DFT results

Compound, System, Method, Remark, Result
"K/1H-MoTe2 free-standing monolayer with one Te2 double vacancy, both Te atoms of a column removed (one K atom)", -, rev-vdW-DF2 on r2SCAN+rVV10 geometries, "not checked against measurements; the highest hop lies on one face, not in the crossing", barrier to pass through the sheet from where it lands 2.85 eV
Si3Ge (P-4m2) with In on 0.694% of the Si sites (2.5×10²⁰ cm⁻³), "ordered alloy, periodic array of neutral dopants, site beside 2 Si and 2 Ge, at the undoped r2SCAN lattice, site symmetry mm2, no spin-orbit coupling", DFT (r2SCAN), "not checked against measurements; another form is close in energy, and other methods may prefer it", shift on doping of the lowest level into which the valence band edge splits -0.212 eV; spectral weight of the lowest level into which the valence band edge splits 17 %; shift on doping of the second-lowest level into which the valence band edge splits 0.096 eV; spectral weight of the second-lowest level into which the valence band edge splits 80 %